Calculated properties

When trigonal Te [P3121] (+1% biaxial strain in the (0001) plane) is calculated with PBE, the strain normal to the (0001) plane is -0.620 %. When InGaSb2 [P3m1] (-2% biaxial strain in the (0001) plane) is calculated with PBEsol, the strain normal to the (0001) plane is 1.014 %. We ran rVV10 on Ge$_5$C$_7$ [P3m1] ((0001) biaxial strain, ε = -1%) and found that its strain normal to the (0001) plane is 0.084 %. We ran PBE on TaNb$_3$Co$_8$ [R3m] ((0001) biaxial strain, ε = +1%) and found that its strain normal to the (0001) plane is -0.667 %. When PbSiN2 [P3m1] (-0.5% biaxial strain in the (0001) plane) is calculated with PBE+D3(BJ), the strain normal to the (0001) plane is 0.032 %. We ran PBE on CuPt-ordered InGaP$_2$ ((0001) biaxial strain, ε = +1%) and found that its strain normal to the (0001) plane is -0.479 %. We ran PBEsol on ScInGa$_2$O$_6$ [R3] ((0001) biaxial strain, ε = -0.75%) and found that its strain normal to the (0001) plane is 0.668 %. When GeMo$_2$SnTe$_6$ [R3] ((0001) biaxial strain, ε = -0.5%) is calculated with rev-vdW-DF2, the strain normal to the (0001) plane is 0.695 %.